First-principles data

| Formula | Method | Average segregation energy per defect [eV] | GB energy [J/m2] | Volume expansion per unit boundary area [angstrom] |
|---|---|---|---|---|
| Σ17(223) grain boundary in Cu with substitutional S at the tight site | PET-MAD (a learned potential) | -0.0142 | 0.704 | 0.759 |
| Σ5(310) boundary in Co with S segregated interstitially at both position 1 and position 3 | PET-OMATPES (a learned potential) | -1.99 | -1.82 | 1.09 |
| Ru (101̄5) GB with S at both interstitial site 3 and the large-volume substitutional site | PET-MAD (a learned potential) | -0.981 | 0.724 | 0.943 |
| (314̄0) grain boundary in Ru with C at interstitial site 2 and vacancies at both the expanded site and the compressed site | PET-MAD (a learned potential) | -0.827 | 2.33 | 0.710 |